Within DFT (r2SCAN), monoclinic GaScSrSiO6 (P2_1/c) is found to have a K_0 of 123 GPa.

trigonal thallium tin fluoride (TlSn2F5) (P3) was studied in DFT (r2SCAN), where its K_0 equals 15 GPa.

Within DFT (r2SCAN), trigonal scandium lead nitride (Sc3Pb2N2) (P-3m1) is found to have a K_0 of 91 GPa.

ScTiC (R-3m) was studied in DFT (r2SCAN), where its K_0 equals 111 GPa.

CaMg9Si10As20 (P21) was studied in DFT (r2SCAN), where its K_0 equals 63 GPa.

Rb2Ba2Ca3H12 (R-3) was studied in DFT (r2SCAN), where its K_0 equals 27 GPa.

rhombohedral Ta7Li4PoO22 (R-3) was studied in DFT (r2SCAN), where its K_0 equals 148 GPa.

Within r2SCAN+rVV10, Zr2As (I4/mmm) is found to have a K_0 of 132 GPa.

LiAlC (Pnma) was studied in r2SCAN+rVV10, where its K_0 equals 126 GPa.

cubic magnesium silicide (Mg17Si12) (I-43m) was studied in DFT (r2SCAN), where its K_0 equals 50 GPa.

Within r2SCAN+rVV10, GeSb6Te (Pm) is found to have a K_0 of 39 GPa.

Within DFT (r2SCAN), triclinic V4U4CuCs3O24 (P1) is found to have a K_0 of 41 GPa.

orthorhombic scandium zirconium carbide (ScZrC) (Imma) was studied in DFT (r2SCAN), where its K_0 equals 110 GPa.

rhombohedral titanium tantalum gold carbide (Ti6Ta3Au4C6) (R3m) was studied in DFT (r2SCAN), where its K_0 equals 200 GPa.

Within r2SCAN+rVV10, cubic potassium mercury thallium telluride (K7Hg4TlTe4) (P-43m) is found to have a K_0 of 20 GPa.

monoclinic BaAl2O7B2 (P2_1/m) was studied in DFT (r2SCAN), where its K_0 equals 54 GPa.